Formula & Symmetry & System & Method & Calculated smallest direct gap [eV] \\
\hline
BaSiTe3 & P-1 & (100) surface, 5.6 Å film & DFT (PBEsol) & 1.244 \\